formula	symmetry	system	method	remark	specific surface energy [J/m2]
Pd2AuZn6	P-62m	(10-10) surface, 19.1 Å film	r2SCAN	-	1.24
orthorhombic Co4Ni(001) surface	Immm	6.1 Å film	PBEsol+SOC	-	2.91
tetragonal Mg4Rh5Ge(110) surface	P4/mmm	6.5 Å film	r2SCAN	-	1.65
zinc-blende lithium chloride(110) surface	-	15.4 Å film	LAK	doubtful: it includes the strain energy of another functional's geometry	0.32
rhombohedral RuIr3(11-20) surface	R-3m	5.4 Å film	r2SCAN	-	3.14
orthorhombic SrScAgSSe2(110) surface	Cmcm	11.5 Å film	PET-OMat-S (machine-learned potential)	-	0.47
hexagonal Zr3IrNi2Zn3(10-10) surface	P-62m	18.3 Å film	vdW-DF2	doubtful: it includes the strain energy of another functional's geometry	1.56
D019 Ti3In	P63/mmc	(10-10) surface, 5.1 Å film	HSE06	doubtful: it includes the strain energy of another functional's geometry	1.71
tetragonal Pd4Au3Al(100) surface	I4/mmm	4.1 Å film	HSE06	doubtful: it includes the strain energy of another functional's geometry	1.23
orthorhombic Ga2NP(110) surface	Pmc21	12.1 Å film	r2SCAN	-	0.75
tetragonal FeCo3Ga2(101) surface	P4/mmm	8.1 Å film	PBEsol	-	2.60
monoclinic Pd4Cu3In2(010) surface	C2/m	8.1 Å film	PBEsol	-	1.51